Calculated properties

1. ZrSnO4 [I41/a]: r²SCAN+D3(BJ) ΔEf -2.78 eV/atom
2. beta-Ta2H: LDA ΔEf -0.24 eV/atom; vs observed: Ta2H (phase not stated): formation enthalpy = -32.6 kJ/mol (single crystal, 298 K)
3. Y4RuAg3 [P4/mmm]: r²SCAN+rVV10 ΔEf -0.36 eV/atom
4. SnGeS4 [Cmmm]: HSE06 ΔEf -0.10 eV/atom
5. Fe2GaC [C2/m]: RPA@PBEsol (remark: not the ground state; doubtful: it includes the strain energy of another functional's geometry) ΔEf 0.05 eV/atom
6. RbBC [P63/mmc]: PBEsol ΔEf 0.40 eV/atom
7. InGa3P3As [R3m]: r²SCAN+SOC ΔEf -0.43 eV/atom
8. ZnIn2Te4 [I-4]: rev-vdW-DF2 ΔEf -0.45 eV/atom
9. KYSe2 [P-3m1]: PET-OMAD-S+D3(BJ) (machine-learned potential) ΔEf -1.77 eV/atom
10. TiHf2B6 [P6/mmm]: r²SCAN-L ΔEf -1.00 eV/atom
11. In4Co [I4/mmm]: BEEF-vdW ΔEf 0.16 eV/atom
12. Mg3CdO4 [Pmmm]: PBEsol ΔEf -2.31 eV/atom